Simulation summary

formula & space group & theory & remark & theoretical density [g cm⁻³] & expt. \\
\hline
orthorhombic BiCu$_2$O$_4$ & #70 & r²SCAN & - & 7.61 & - \\
tetragonal Sr$_2$Mg$_3$Au$_4$Al & #115 & r²SCAN & - & 7.62 & - \\
BaAg2TeSe4 & I222 & r2SCAN+rVV10 & elastically unstable & 5.83 & - \\
hexagonal MgNH & #175 & r²SCAN & - & 1.84 & - \\
tetragonal MnCrTiO$_6$ & #102 & r2SCAN+U & - & 4.75 & - \\
cubic La$_{12}$Rh$_6$In & #204 & r²SCAN & - & 7.14 & - \\
moschelite (HgI) & - & r2SCAN+rVV10 & - & 7.74 & density = 7.7 g/cm³ (tetragonal, 298 K) \\
tetragonal La$_2$AgZn$_3$Sn$_4$ & #115 & r²SCAN & - & 7.37 & - \\
monoclinic CuPdSe$_4$ & #12 & r²SCAN & - & 6.89 & - \\
monoclinic Ag$_2$ZnZr$_2$F$_{14}$ & #12 & r²SCAN & - & 4.42 & - \\
orthorhombic V$_{12}$MoAl$_3$ & #47 & r²SCAN & - & 5.96 & - \\
tetragonal Bi$_2$RuO$_6$ & #136 & r²SCAN & - & 8.20 & - \\
rhombohedral Y$_3$Co$_7$Si$_2$ & #166 & r²SCAN & - & 6.99 & - \\
tetragonal ScCuP$_2$ & #129 & r²SCAN & - & 4.72 & - \\
orthorhombic La$_3$In$_5$ & #63 & r²SCAN & - & 6.95 & - \\
NiRuF5 & C2/c & r2SCAN+U & - & 4.41 & - \\
tetragonal Cu$_2$AuAlS$_4$ & #121 & r²SCAN & - & 5.23 & - \\
SrP2S6 & C2/c & r2SCAN+rVV10 & elastically unstable & 2.58 & - \\
cubic Ni$_3$TiS$_4$ & #215 & r²SCAN & - & 3.91 & - \\
cubic InSnBi & #216 & r2SCAN+rVV10 & elastically unstable & 7.43 & - \\
monoclinic La$_3$RuSn & #6 & r²SCAN & - & 6.90 & - \\
C14 NbCo2 & P63/mmc & r²SCAN & - & 8.91 & - \\
rhombohedral Ir$_2$Ge$_3$ & #167 & r²SCAN & - & 11.1 & - \\
tetragonal La$_2$Pd$_4$Sn$_3$Sb & #115 & r²SCAN & - & 8.57 & - \\
CaZn2Bi2 & P-3m1 & r2SCAN+rVV10 & - & 7.27 & - \\
La2Ni3CuGa4 & P-4m2 & r²SCAN & elastically unstable & 7.52 & - \\
Ba2CaIr3O12 & C2/m & r²SCAN & - & 7.16 & - \\
tetragonal Ba$_2$Zn$_4$Sn$_3$Ge & #115 & r²SCAN & - & 6.50 & - \\
tetragonal Sr$_2$Pd$_4$In$_3$Ga & #115 & r²SCAN & - & 7.42 & - \\
tetragonal La$_2$Au$_3$Al$_4$Ge & #115 & r²SCAN & - & 8.42 & - \\
tetragonal SrPt$_2$SbAs & #129 & r²SCAN & - & 10.3 & - \\
hexagonal YCo$_3$Al$_2$ & #191 & r²SCAN & - & 6.00 & - \\